First-principles data

Calculations on Ba2ScTaO6 (space group P4/mmm) (uniaxially strained by +1.5% along [100]) with GGA-PBEsol yield a V/N of 13.9 Å^3/atom.